{"compound": "ZnWO4", "space_group": "P2/c", "system": "Si substituting for O (3-fold site), 1 in 16", "method": "HISS", "calculated widest band gap in the vicinity of the Fermi level [eV]": 2.481, "calculated HOMO-LUMO gap [eV]": 2.481}
{"compound": "strontium gold arsenide (SrAuAs)", "space_group": "P-6m2", "system": "(11-20) surface plane, t_film = 6.7 Å", "method": "PBEsol", "electronic DOS in a window of about ±0.2 eV centered on the Fermi energy [states/eV per atom]": 0.221}